crystal; system; method; remark; quadrupole coupling C_Q of ¹¹⁵In [MHz]
amorphous In-Zn-O with In:Zn = 2:1; "In atom (bonded to 5 O; 3.36 Å from the defect) at interstitial H (charge +1; as a hydroxyl; nearest metals In at 2.6 Å, In at 2.6 Å, In at 2.9 Å, In at 3.4 Å and In at 3.5 Å)"; HSE06 on r2SCAN geometries; "such values missed their lab check, which had only other elements; a learned potential made the glass; the sign means little, as η is near 1"; -149
amorphous In-Ga oxide (In:Ga = 2:1); "In atom (bonded to 7 O; 3.20 Å from the defect) at interstitial H (charge +1; as a hydroxyl; nearest metals In at 2.3 Å, In at 2.6 Å, In at 2.7 Å, In at 2.7 Å and Ga at 3.0 Å)"; LAK on r2SCAN geometries; "such values missed their lab check, which had only other elements; a learned potential made the glass"; -167